We ran r²SCAN+rVV10 on Cd6Zn(SH)S6Cl(010) surface (Pmn21) (remark: about 1.0 eV less on a face of like energy) and found that its semilocal ionisation energy is 7.18 eV and its semilocal electron affinity is 5.38 eV.

We ran r²SCAN+rVV10 on ScSbO4(110) surface (Pnc2) (remark: a learned potential puts a cut that couldn't be used 0.38 J/m² lower) and found that its semilocal ionisation energy is 7.07 eV and its semilocal electron affinity is 3.82 eV.

We ran r²SCAN+rVV10 on AuAlF8(001) surface (C2/m) and found that its semilocal ionisation energy is 10.11 eV and its semilocal electron affinity is 8.17 eV.

We ran r2SCAN meta-GGA on the (001) surface of Ruddlesden-Popper SrLa2Al2O7 (I4/mmm) and found that its semilocal ionisation energy is 4.23 eV and its semilocal electron affinity is 0.92 eV.